Calculated properties

According to B2GP-PLYP-D3(BJ)//ωB97X-D3(BJ), the gas-phase dissociative ionization e⁻ + Hf(OMe)3(OSiMe3) → Hf(OMe)3⁺ + OSiMe3 + 2 e⁻ (remark: not checked against measurements) has a thermochemical threshold energy at 0 K of 12.01 eV.
At the binary-encounter-Bethe (BEB) theory on G0W0 levels//ωB97X-D3(BJ) level, gaseous Mg(tBu)2 (name: bis(tert-butyl)magnesium) (remark: not checked against measurements) shows an electron-impact ionization rate coefficient (Maxwellian electrons, kT = 2 eV) of 1.2e-15 m³/s, an electron-impact ionization rate coefficient (Maxwellian electrons, kT = 3 eV) of 7.8e-15 m³/s, an electron-impact ionization rate coefficient (Maxwellian electrons, kT = 5 eV) of 4.4e-14 m³/s and an electron-impact ionization rate coefficient (Maxwellian electrons, kT = 10 eV) of 2.1e-13 m³/s.
According to ωB97X-D3(BJ), the gas-phase abstraction Rh(EtCp)(cod) + H → Rh(cyclo[CH2CH2CHCHCH2CHCHCH])(EtCp) + H2 (cod: 1,5-cyclooctadiene) has a reaction entropy at 298 K and 1 bar of 29.5 J/(mol K) and a zero-point contribution to the reaction enthalpy of -11.4 kJ/mol.
According to GGA-PBEsol, Tb-doped tetragonal (P42/nmc) Hf0.5Zr0.5O2 with Tb on 12.5% of cation sites and compensating vacancies on 3.12% of O sites (fully relaxed, single Hf14Zr14Tb4O62 SQS) (remark: the same calculation in r2SCAN+rVV10 missed its lab check; the tetragonal cell is distorted, and is tetragonal only on average; nearer to cubic than to tetragonal) has an energy relative to the polar Pca21 phase of -23.8 meV per formula unit.
According to GGA-PBEsol, Mg_5 on clean C54 TiSi2(001) (most stable configuration found, no reaction with the surface) (remark: the same calculation in r2SCAN+rVV10 missed its lab check; rests on an intact structure that is metastable against reacting with the surface; the thin slab distorts; the surface is metastable, as it has a lower form) has a binding energy per atom against isolated adatoms (positive if bound) of 0.48 eV, an energy to detach one atom as an isolated adatom of 0.59 eV, an energy per atom relative to the bulk metal of 0.06 eV, a binding energy per atom against free atoms (positive if bound) of 1.65 eV and an energy to split into adsorbed clusters of 3 and 2 atoms of 0.69 eV.
According to r2SCAN ΔSCF, a Sc–vacancy defect pair (Sc_Si–V_C) in 4H-SiC (space group P63mc) (4H polytype, charge -1, on the C site with 4 Si at 1.88 to 1.90 Å and the Si site with 4 C at 1.88 to 1.89 Å, atom: C with 3 Si at 1.82 to 1.84 Å and 1 Sc at 2.15 Å, 2.1 Å from the defect) (remark: such values missed their lab check; the ground state's spin is unsure) has a core-level C 1s binding-energy shift (relative to the same site in the perfect crystal) of -1.37 eV, a core-level C 1s binding-energy shift (relative to the mean over C's sites in the perfect crystal) of -1.39 eV, an initial-state part of the C 1s shift (relative to the same site in the perfect crystal) of -1.26 eV and a final-state (screening) part of the C 1s shift (relative to the same site in the perfect crystal) of -0.11 eV.
At the PW6B95-D3(BJ)//ωB97X-D3(BJ) level, the reactant complex of the gas-phase oxidative addition Rh(MeCp) + CH3OH → RhH(CH3O)(MeCp) (S = 1) (remark: not checked against measurements) shows an enthalpy at 298 K relative to the separated reactants of -58.1 kJ/mol.
At the ωB97M-V//ωB97X-D3(BJ) level, the protolytic elimination of HBr from WBr2F3 + HF to form WBrF4 in the gas phase (remark: this method missed its lab check on transition metals' reaction enthalpies; strong spin-orbit coupling is left out) shows a reaction enthalpy at 298 K of -12.0 kJ/mol, a Gibbs energy of reaction at 100 °C and 1 bar of -12.5 kJ/mol, a Gibbs energy of reaction at 200 °C and 1 bar of -12.9 kJ/mol, a Gibbs energy of reaction at 300 °C and 1 bar of -13.2 kJ/mol and a Gibbs energy of reaction at 400 °C and 1 bar of -13.6 kJ/mol.